Calculations on K2LiF3 (C2/c) with DFT (r2SCAN) (remark: doubtful: the cell and its end members may not have kept one structure) yield a mixing enthalpy with respect to Fm-3m KF and Fm-3m LiF of 119.1 meV/atom.